{"formula": "amorphous Ru36Ta24N40 (a-Ru36Ta24N40)", "case": "melt-quenched, atoms at rest", "xc": "LDA + Kubo-Greenwood on PBEsol geometries", "remark": "the same calculation in r2SCAN missed its lab check on glasses; the true value may be far higher, owing to localization; its elements have begun to separate, so it may depend on the cell's size; a learned potential made the glass", "residual resistivity [μΩ-cm]": 272}
{"formula": "Ni3Al", "sg": "#221", "case": "site-exchange disorder, long-range order parameter 0.74, where 1 is ordered and 0 random, begun with parallel moments, atoms at rest, averaged over directions, two spin channels in parallel", "xc": "PBEsol + Kubo-Greenwood", "remark": "not checked against measurements; spin mixing could raise it; spin-orbit coupling, which is left out, would probably raise it; functionals differ widely on it; any ferromagnetism of this host is weak, and may not be real", "residual resistivity ρ_0 [μΩ-cm]": 73.7}
{"formula": "Al3Zr", "sg": "#221", "case": "site-exchange disorder, long-range order parameter 0.00, where 1 is ordered and 0 random, atoms at rest, averaged over directions", "xc": "PBEsol + Kubo-Greenwood", "remark": "not checked against measurements; the lattice partly rebuilt itself on relaxing; a cell changed shape, which a film might not allow", "residual resistivity ρ_0 [μΩ-cm]": 148}
{"formula": "amorphous Ni72Al18N10 (a-Ni72Al18N10)", "case": "melt-quenched, begun with parallel moments, atoms at rest, two spin channels in parallel", "xc": "LDA + Kubo-Greenwood on PBEsol geometries", "remark": "the same calculation in PBEsol missed its lab check on glasses; spin mixing could raise it; a learned potential made the glass", "residual resistivity [μΩ-cm]": 125}
{"formula": "Cu", "sg": "#225", "case": "germanium atoms randomly occupying copper lattice sites, 12.0 per 100 lattice sites, atoms at rest, averaged over directions", "xc": "LDA + Kubo-Greenwood on PBEsol geometries", "residual resistivity ρ_0 [μΩ-cm]": 27.1, "residual electrical resistivity normalized by defect concentration [μΩ cm per % of sites]": 2.3}
{"formula": "NiAl", "sg": "#221", "case": "silver atoms randomly occupying aluminum lattice sites, 6.1 per 100 lattice sites, or 12% of the Al sites, atoms at rest, averaged over directions", "xc": "PBEsol + Kubo-Greenwood", "residual resistivity ρ_0 [μΩ-cm]": 10.2, "residual electrical resistivity normalized by defect concentration [μΩ cm per % of sites]": 1.7}
{"formula": "Al3Sc", "sg": "#221", "case": "chlorine atoms randomly occupying aluminum lattice sites, 12.0 per 100 lattice sites, or 16% of the Al sites, atoms at rest, averaged over directions", "xc": "r2SCAN + Kubo-Greenwood on PBEsol geometries", "remark": "many defects may have changed form on relaxing", "residual resistivity ρ_0 [μΩ-cm]": 160, "residual electrical resistivity normalized by defect concentration [μΩ cm per % of sites]": 13}
{"formula": "RhAl", "sg": "#221", "case": "tungsten atoms randomly occupying rhodium lattice sites, 2.8 per 100 lattice sites, or 6% of the Rh sites, atoms at rest, averaged over directions", "xc": "r2SCAN + Kubo-Greenwood on PBEsol geometries", "remark": "the extrapolation to zero broadening is over 20% unsure", "residual resistivity ρ_0 [μΩ-cm]": 67.9, "residual electrical resistivity normalized by defect concentration [μΩ cm per % of sites]": 24}
{"formula": "RhSi", "sg": "Pnma", "case": "randomly placed interstitial C atoms, 6.0 per 100 lattice sites, atoms at rest, averaged over directions", "xc": "r2SCAN + Kubo-Greenwood on PBEsol geometries", "remark": "not checked against measurements; the host has few or slow carriers, so it may be off severalfold; the interstitials may not be on their most stable site; a cell changed shape, which a film might not allow", "residual resistivity ρ_0 [μΩ-cm]": 230, "residual electrical resistivity normalized by defect concentration [μΩ cm per % of sites]": 38}
{"formula": "TiSi2", "sg": "#70", "case": "hafnium atoms randomly occupying titanium lattice sites, 24.8 per 100 lattice sites, or 74% of the Ti sites, atoms at rest, averaged over directions", "xc": "PBEsol + Kubo-Greenwood", "remark": "over 15% unsure, as the sampled cells differ; the extrapolation to zero broadening is over 20% unsure; unreliable and perhaps mostly an artifact, as the method gives even the perfect crystal a sizable resistivity", "residual resistivity ρ_0 [μΩ-cm]": 3.5, "residual electrical resistivity normalized by defect concentration [μΩ cm per % of sites]": 0.14}
{"formula": "Co", "sg": "#194", "case": "randomly distributed B interstitials, 3.1 per 100 lattice sites, begun with parallel moments, atoms at rest, averaged over directions, two spin channels in parallel", "xc": "PBEsol + Kubo-Greenwood", "remark": "not checked against measurements; the extrapolation to zero broadening is over 20% unsure; spin mixing could raise it; functionals differ widely on it", "residual resistivity ρ_0 [μΩ-cm]": 9.7, "residual electrical resistivity normalized by defect concentration [μΩ cm per % of sites]": 3.1}
{"formula": "amorphous Ru36Mo24N40 (a-Ru36Mo24N40)", "case": "melt-quenched, atoms at rest", "xc": "r2SCAN + Kubo-Greenwood on PBEsol geometries", "remark": "this method missed its lab check on glasses; some light atoms bonded to each other; not fully relaxed; a learned potential made the glass", "residual resistivity [μΩ-cm]": 196}
{"formula": "amorphous Ti54Si36O10 (a-Ti54Si36O10)", "case": "melt-quenched, atoms at rest", "xc": "LDA + Kubo-Greenwood on PBEsol geometries", "remark": "the same calculation in r2SCAN missed its lab check on glasses; a learned potential made the glass", "residual resistivity [μΩ-cm]": 205}
{"formula": "CuAl2", "sg": "#140", "case": "cobalt atoms randomly occupying copper lattice sites, 2.9 per 100 lattice sites, or 9% of the Cu sites, atoms at rest, averaged over directions", "xc": "PBEsol + Kubo-Greenwood", "residual resistivity ρ_0 [μΩ-cm]": 7.7, "residual electrical resistivity normalized by defect concentration [μΩ cm per % of sites]": 2.7}
{"formula": "Ta", "sg": "#229", "case": "argon atoms randomly occupying tantalum lattice sites, 6.0 per 100 lattice sites, atoms at rest, averaged over directions", "xc": "LDA + Kubo-Greenwood on PBEsol geometries", "remark": "many defects may have changed form on relaxing", "residual resistivity ρ_0 [μΩ-cm]": 43.2, "residual electrical resistivity normalized by defect concentration [μΩ cm per % of sites]": 7.2}
{"formula": "Ti5Si3", "sg": "#193", "case": "randomly distributed Ti vacancies, 6.2 per 100 lattice sites, or 10% of the Ti sites, begun with parallel moments, atoms at rest, averaged over directions, two spin channels in parallel", "xc": "LDA + Kubo-Greenwood on PBEsol geometries", "remark": "spin mixing could raise it; the host has few or slow carriers, so it may be off severalfold; relaxed without spin", "residual resistivity ρ_0 [μΩ-cm]": 245, "residual electrical resistivity normalized by defect concentration [μΩ cm per % of sites]": 39}
{"formula": "CoAl", "sg": "#221", "case": "aluminum atoms randomly occupying cobalt lattice sites, 6.1 per 100 lattice sites, or 12% of the Co sites, begun with parallel moments, atoms at rest, averaged over directions, two spin channels in parallel", "xc": "LDA + Kubo-Greenwood on PBEsol geometries", "remark": "spin mixing could raise it", "residual resistivity ρ_0 [μΩ-cm]": 72.3, "residual electrical resistivity normalized by defect concentration [μΩ cm per % of sites]": 12}
{"formula": "amorphous Sc2Al (a-Sc2Al)", "case": "melt-quenched, atoms at rest", "xc": "LDA + Kubo-Greenwood on PBEsol geometries", "remark": "the same calculation in r2SCAN missed its lab check on glasses; a learned potential made the glass", "residual resistivity [μΩ-cm]": 196}
{"formula": "Rh", "sg": "Fm-3m", "case": "randomly placed Mo atoms on Rh sites, 5.8 per 100 lattice sites, atoms at rest, averaged over directions", "xc": "PBEsol + Kubo-Greenwood", "residual resistivity ρ_0 [μΩ-cm]": 11.9, "residual electrical resistivity normalized by defect concentration [μΩ cm per % of sites]": 2.1}
{"formula": "CoSi2", "sg": "#225", "case": "argon atoms randomly occupying cobalt lattice sites, 2.9 per 100 lattice sites, or 9% of the Co sites, atoms at rest, averaged over directions", "xc": "LDA + Kubo-Greenwood on PBEsol geometries", "remark": "many defects may have changed form on relaxing", "residual resistivity ρ_0 [μΩ-cm]": 88.9, "residual electrical resistivity normalized by defect concentration [μΩ cm per % of sites]": 31}
{"formula": "amorphous Mo45Si30N25 (a-Mo45Si30N25)", "case": "melt-quenched, atoms at rest", "xc": "LDA + Kubo-Greenwood on PBEsol geometries", "remark": "the same calculation in r2SCAN missed its lab check on glasses; quenched so fast that a real film may be bonded otherwise; a learned potential made the glass", "residual resistivity [μΩ-cm]": 228}
{"formula": "amorphous Ti60N15O25 (a-Ti60N15O25)", "case": "melt-quenched, atoms at rest", "xc": "LDA + Kubo-Greenwood on PBEsol geometries", "remark": "the same calculation in r2SCAN missed its lab check on glasses; a learned potential made the glass", "residual resistivity [μΩ-cm]": 236}
{"formula": "NiSi2", "sg": "#225", "case": "chlorine atoms randomly occupying silicon lattice sites, 2.9 per 100 lattice sites, or 4% of the Si sites, atoms at rest, averaged over directions", "xc": "LDA + Kubo-Greenwood on PBEsol geometries", "remark": "many defects may have changed form on relaxing", "residual resistivity ρ_0 [μΩ-cm]": 59.8, "residual electrical resistivity normalized by defect concentration [μΩ cm per % of sites]": 21}
{"formula": "Nb3Al", "sg": "Pm-3n", "case": "randomly placed Nb vacancies, 6.2 per 100 lattice sites, or 8% of the Nb sites, atoms at rest, averaged over directions", "xc": "r2SCAN + Kubo-Greenwood on PBEsol geometries", "residual resistivity ρ_0 [μΩ-cm]": 81.6, "residual electrical resistivity normalized by defect concentration [μΩ cm per % of sites]": 13}
{"formula": "Al", "sg": "#225", "case": "argon atoms randomly occupying aluminum lattice sites, 2.9 per 100 lattice sites, atoms at rest, averaged over directions", "xc": "r2SCAN + Kubo-Greenwood on PBEsol geometries", "remark": "many defects may have changed form on relaxing", "residual resistivity ρ_0 [μΩ-cm]": 11.0, "residual electrical resistivity normalized by defect concentration [μΩ cm per % of sites]": 3.8}
{"formula": "amorphous Ti45B30N25", "case": "melt-quenched, atoms at rest", "xc": "LDA + Kubo-Greenwood on PBEsol geometries", "remark": "the same calculation in r2SCAN missed its lab check on glasses; some light atoms bonded to each other; a learned potential made the glass", "residual resistivity [μΩ-cm]": 221}
{"formula": "amorphous Ru36Si54O10 (a-Ru36Si54O10)", "case": "melt-quenched, atoms at rest", "xc": "LDA + Kubo-Greenwood on PBEsol geometries", "remark": "the same calculation in r2SCAN missed its lab check on glasses; the true value may be far higher, owing to localization; glasses richer in Si come out far too low; its elements have begun to separate, so it may depend on the cell's size; a learned potential made the glass", "residual resistivity [μΩ-cm]": 567}
{"formula": "TiAl", "sg": "#123", "case": "randomly distributed N interstitials, 5.9 per 100 lattice sites, atoms at rest, averaged over directions", "xc": "LDA + Kubo-Greenwood on PBEsol geometries", "remark": "not checked against measurements", "residual resistivity ρ_0 [μΩ-cm]": 50.2, "residual electrical resistivity normalized by defect concentration [μΩ cm per % of sites]": 8.5}